monoclinic CuPdAu<sub>10</sub> (C2/m)
functional: mBEEF
remark: doubtful: it includes the strain energy of another functional's geometry
excess enthalpy over a mechanical mixture of Cmmm PdAu<sub>5</sub> and Cmmm CuAu<sub>5</sub>: 5.662 meV atom⁻¹